Simulation summary

When monoclinic Sr₂PtIn₂ [C2/m] is calculated with DFT (r2SCAN), the K0 is 43 GPa.

We ran DFT (r2SCAN) on BaMg8Al4 [I4/mmm] and found that its K0 is 46 GPa.

We ran r²SCAN+rVV10 on rhombohedral TlS [R3̄m] and found that its K0 is 50 GPa. Experiment gives it a bulk modulus of 47.5 GPa (α-NaFeO2 type (TlS II), polycrystal, 298 K, high-pressure X-ray diffraction).

We ran DFT (r2SCAN) on orthorhombic CaMgIr [Pnma] and found that its K0 is 74 GPa.

When La2AlSi3 [Imm2] is calculated with DFT (r2SCAN), the K0 is 80 GPa.

When PrRu2P2 [I4/mmm] is calculated with DFT (r2SCAN), the K0 is 122 GPa.

We ran DFT (r2SCAN) on TaCr2Si6 [C222] and found that its K0 is 189 GPa.

We ran DFT (r2SCAN) on CaMgNiH4 [P213] and found that its K0 is 51 GPa.